tetragonal TiSiO4 (space group I-4, no. 82) by vdW-DF-cx (remark: doubtful: it includes the strain energy of another functional's geometry) => energy of mixing from SiO2 and TiO2 in the I-42d structure 15.22 meV/atom